Al2VTi5C4 (P3m1) by PBEsol => formation energy -0.81 eV per atom